At the DFT (PBEsol) level, monoclinic Ba2HfBiO6 (barium hafnium bismuth oxide) (#12) shows a mean atomic volume of 15.5 A^3/atom.